Computed values

Formula  Functional  Valence-band offset (film minus the substrate) [eV]  Conduction-band offset (film minus the substrate) [eV]
rock-salt MgO(100)/tetragonal AlInP2(001) [zincblende (100)] junction, fit 3  r2SCAN+rVV10 with HSE06 band edges  -2.10  2.41